{"compound": "LaAgOS", "space_group": "P4/nmm", "system": "bands: hse06, direction: fastest, kelvin: 300, field: 100, length: 50, alpha: 0.76", "method": "ensemble Monte Carlo (on r²SCAN's valleys corrected by HSE06, with an input set by hand)", "remark": "with an input chosen by hand", "electron drift velocity under an applied field of 100 kV/cm [10⁷ cm/s]": 1.26, "average electron energy at 100 kV/cm [eV]": 0.083, "electron v_avg from x = 0 to 50 nm under an applied field of 100 kV/cm [10⁷ cm/s]": 1.18, "MC-simulated electron mobility μ_n along the applied field [cm² V⁻¹ s⁻¹]": 170}
{"compound": "Li2MgSe2", "space_group": "R3m", "system": "bands: hse06, direction: fastest, kelvin: 300, field: 100, length: 50", "method": "ensemble Monte Carlo (on r²SCAN's valleys corrected by HSE06)", "electron drift velocity under an applied field of 100 kV/cm [10⁷ cm/s]": 0.90, "average electron energy at 100 kV/cm [eV]": 0.065, "electron v_avg from x = 0 to 50 nm under an applied field of 100 kV/cm [10⁷ cm/s]": 0.85, "MC-simulated electron mobility μ_n along the applied field [cm² V⁻¹ s⁻¹]": 120}
{"compound": "ordered Ge0.75Si0.25S2", "space_group": "No. 111", "method": "ensemble Monte Carlo (on r²SCAN's valleys corrected by HSE06)", "electron drift velocity under an applied field of 100 kV/cm [10⁷ cm/s]": 1.10}
{"compound": "LiInP2", "space_group": "P-421m", "method": "ensemble Monte Carlo (on r²SCAN's valleys corrected by HSE06)", "electron drift velocity under an applied field of 100 kV/cm [10⁷ cm/s]": 0.88}
{"compound": "ordered BeSe0.5S0.5", "space_group": "No. 115", "method": "ensemble Monte Carlo (on r²SCAN's valleys corrected by HSE06)", "electron drift velocity under an applied field of 100 kV/cm [10⁷ cm/s]": 1.89}
{"compound": "InAl3P4", "space_group": "I-42m", "method": "ensemble Monte Carlo (on r²SCAN's valleys corrected by HSE06)", "electron drift velocity under an applied field of 100 kV/cm [10⁷ cm/s]": 1.25}
{"compound": "Be2SnGeP4", "space_group": "No. 82", "method": "ensemble Monte Carlo (on r²SCAN's valleys corrected by HSE06)", "remark": "with couplings borrowed from higher states", "electron drift velocity under an applied field of 100 kV/cm [10⁷ cm/s]": 1.06}
{"compound": "tetragonal silicon disulfide", "space_group": "No. 122", "method": "ensemble Monte Carlo (on r²SCAN's valleys corrected by HSE06)", "electron drift velocity under an applied field of 100 kV/cm [10⁷ cm/s]": 1.10}
{"compound": "Li2Cd3GeTe3Se2S", "space_group": "No. 1", "method": "ensemble Monte Carlo (on r²SCAN's valleys corrected by HSE06)", "electron drift velocity under an applied field of 100 kV/cm [10⁷ cm/s]": 0.96}
{"compound": "KSi3As3", "space_group": "Cmc21", "system": "bands: hse06, direction: fastest, kelvin: 300, field: 100, length: 50", "method": "ensemble Monte Carlo (on r²SCAN's valleys corrected by HSE06)", "electron drift velocity under an applied field of 100 kV/cm [10⁷ cm/s]": 0.54, "average electron energy at 100 kV/cm [eV]": 0.075, "electron v_avg from x = 0 to 50 nm under an applied field of 100 kV/cm [10⁷ cm/s]": 0.53, "MC-simulated electron mobility μ_n along the applied field [cm² V⁻¹ s⁻¹]": 76}
{"compound": "LiSrP", "space_group": "P63/mmc", "method": "ensemble Monte Carlo (on r²SCAN's valleys corrected by HSE06)", "electron drift velocity under an applied field of 100 kV/cm [10⁷ cm/s]": 0.64}
{"compound": "GaSiTe", "space_group": "No. 166", "method": "ensemble Monte Carlo (on r²SCAN's valleys corrected by HSE06)", "remark": "with couplings borrowed from higher states", "electron drift velocity under an applied field of 100 kV/cm [10⁷ cm/s]": 0.60}